[r2SCAN-D4/SMD//B3LYP-D4] the aqueous cleavage of the Ta-O bond of TaO(OH)2-OTaO(OH)2 (a cluster model of Ta2O5) by OH⁻, 1 further explicit water, etchant at 1 mol/L, hydrolysis (remark: this method missed its lab check; includes the metal's uptake of water; the metal may hold too few waters; with so few waters the separated reactants lie too high, so the etchant seems too reactive; forms with a further bridge, which can be much lower, were left out): Gibbs energy of the reactant complex relative to the separated reactants (25 °C) = -117.9 kJ/mol, Gibbs energy of the transition state relative to the separated reactants (Ta-O breaks, 25 °C) = -74.8 kJ/mol, Gibbs energy of the product complex relative to the separated reactants (25 °C) = -76.8 kJ/mol
[HSE06 on r2SCAN geometries] Ga2O3 with an amorphous structure, Ga atom (bonded to 6 O; to 5 O without the defect; 3.22 Å from the defect) at interstitial H (charge -1; as H on metal; nearest metals Ga at 1.5 Å, Ga at 2.5 Å, Ga at 2.8 Å, Ga at 3.2 Å and Ga at 3.4 Å) (remark: such values missed their lab check; a learned potential made the glass; usually not the lowest form at this charge): quadrupole coupling C_Q of ⁷¹Ga = 7.0 MHz